First-principles data

r2SCAN + one-dimensional multiphonon theory with HSE06 coupling predicts that a defect pair of magnesium replacing silicon and magnesium replacing silicon (MgSi–MgSi) in 4H-carborundum (hexagonal and quasi-cubic Si sites, net spin 2 μB at charge 0 and 3 μB at charge -1, metastable configuration at charge -1) (remark: the spin is unsure; may be a broken-symmetry spin state; from an extrapolated curve; near or past the s-wave limit, so it only shows fast capture; depends on where the coupling is taken; such values missed their lab check badly, and real capture can be far faster) has a direct non-radiative multiphonon capture cross-section for holes at 300 K, defect initially in charge state -1 of 1.5e-13 cm².